Simulation summary

PBEsol gives Ga2 Ru2 V3 (space group #166) a min. optical phonon freq. at Γ (imag. as negative) of 145.8 cm^-1.
PBEsol gives Ga1 Ni2 Y1 (space group #194) a min. optical phonon freq. at Γ (imag. as negative) of 79.12 cm^-1.
PET-OMAD-S (machine-learned potential) predicts that C1 Hf2 Rh6 (space group #225) has a min. optical phonon freq. at Γ (imag. as negative) of 93.15 cm^-1.
EAM (force field) gives CoNi2Cu (space group R-3m) a min. optical phonon freq. at Γ (imag. as negative) of 94.12 cm^-1.